First-principles data

## Zr4NiSi4 [#12]
DFT-r2SCAN results
remark: metallic, and in good metals electrons carry most of the heat
Pugh's ratio B/G: 1.47
speed of longitudinal sound waves: 7.10 km s⁻¹
transverse sound velocity: 4.24 km s⁻¹
mean sound velocity v_m: 4.69 km s⁻¹
T_D: 546 K
κ_ph,min: 1.3 W m-1 K-1

## C3H4CdIN3S [#14]
r2SCAN+rVV10 results
Pugh's ratio B/G: 2.15
speed of longitudinal sound waves: 2.57 km s⁻¹
transverse sound velocity: 1.38 km s⁻¹
mean sound velocity v_m: 1.54 km s⁻¹
T_D: 185 K
κ_ph,min: 0.48 W m-1 K-1

## Ba2Cu3O6 [#10]
DFT-r2SCAN results
Pugh's ratio B/G: 3.43
speed of longitudinal sound waves: 4.54 km s⁻¹
transverse sound velocity: 2.08 km s⁻¹
mean sound velocity v_m: 2.34 km s⁻¹
T_D: 279 K
κ_ph,min: 0.77 W m-1 K-1

## Ca2MnAs2 [#36]
DFT-r2SCAN results
Pugh's ratio B/G: 1.66
speed of longitudinal sound waves: 4.87 km s⁻¹
transverse sound velocity: 2.81 km s⁻¹
mean sound velocity v_m: 3.12 km s⁻¹
T_D: 320 K
κ_ph,min: 0.69 W m-1 K-1

## γ-Au5Zn8
DFT-r2SCAN results
remark: metallic, and in good metals electrons carry most of the heat
Pugh's ratio B/G: 2.69
speed of longitudinal sound waves: 3.89 km s⁻¹
transverse sound velocity: 1.94 km s⁻¹
mean sound velocity v_m: 2.18 km s⁻¹
T_D: 260 K
κ_ph,min: 0.70 W m-1 K-1

## Sr4Mg3F14 [#189]
DFT-r2SCAN results
Pugh's ratio B/G: 2.14
speed of longitudinal sound waves: 5.58 km s⁻¹
transverse sound velocity: 2.99 km s⁻¹
mean sound velocity v_m: 3.34 km s⁻¹
T_D: 421 K
κ_ph,min: 1.2 W m-1 K-1

## Cu3TeS3Cl [R3m]
DFT-r2SCAN results
Pugh's ratio B/G: 3.45
speed of longitudinal sound waves: 4.23 km s⁻¹
transverse sound velocity: 1.94 km s⁻¹
mean sound velocity v_m: 2.18 km s⁻¹
T_D: 239 K
κ_ph,min: 0.61 W m-1 K-1

## lithium chromium pyrophosphate [#4]
r2SCAN+U results
Pugh's ratio B/G: 1.41
speed of longitudinal sound waves: 7.00 km s⁻¹
transverse sound velocity: 4.23 km s⁻¹
mean sound velocity v_m: 4.68 km s⁻¹
T_D: 618 K
κ_ph,min: 1.7 W m-1 K-1

## CaCr2Al10 [#129]
DFT-r2SCAN results
remark: metallic, and in good metals electrons carry most of the heat
Pugh's ratio B/G: 1.36
speed of longitudinal sound waves: 7.22 km s⁻¹
transverse sound velocity: 4.40 km s⁻¹
mean sound velocity v_m: 4.86 km s⁻¹
T_D: 567 K
κ_ph,min: 1.4 W m-1 K-1

## Ti3PdO [#140]
DFT-r2SCAN results
remark: metallic, and in good metals electrons carry most of the heat
Pugh's ratio B/G: 3.02
speed of longitudinal sound waves: 6.24 km s⁻¹
transverse sound velocity: 2.99 km s⁻¹
mean sound velocity v_m: 3.36 km s⁻¹
T_D: 419 K
κ_ph,min: 1.2 W m-1 K-1

## YbAl2Ge2 [P-3m1]
DFT-r2SCAN results
remark: metallic, and in good metals electrons carry most of the heat
Pugh's ratio B/G: 1.54
speed of longitudinal sound waves: 4.63 km s⁻¹
transverse sound velocity: 2.73 km s⁻¹
mean sound velocity v_m: 3.02 km s⁻¹
T_D: 327 K
κ_ph,min: 0.74 W m-1 K-1

## AlMoSbO6 [#163]
DFT-r2SCAN results
Pugh's ratio B/G: 2.10
speed of longitudinal sound waves: 7.91 km s⁻¹
transverse sound velocity: 4.27 km s⁻¹
mean sound velocity v_m: 4.77 km s⁻¹
T_D: 647 K
κ_ph,min: 1.9 W m-1 K-1